Computed values

crystal & case & method & remark & I_IR per cell (E ⊥ surface) [km/mol] \\
\hline
otherwise H-covered Si(001)-2×1 & band of the umbrella of GeH3 bonded to Ge (one mode per cell) at the reacting site after the step GeH4(g) → GeH3* + H* (at the two atoms of one dimer (bare Ge and bare Ge)), 2.4 nm² cell & rev-vdW-DF2 & not checked against measurements; the product may have lower forms & 110 \\
α-cristobalite SiO2(101) surface with 4.9 single silanol groups per nm² & band of the symmetric C-H stretch of CH3 bonded to N (4 modes per cell) at the reacting site after the step O-H* + SiMe2(NMe2)2 → O-SiMe(NMe2)2* + CH4, cell area 1.6 nm² & rev-vdW-DF2 & not checked against measurements; the product may have lower forms & 98 \\